Simulation summary

ordered Ga0.25Al0.75P (P-43m, cubic), Li_{Al} center, alloy with ordered site occupancies / r²SCAN with HSE06 band edges (remark: a further charge may be stable) / highest stable charge state: 4 e / minimum stable charge q_min: -2 e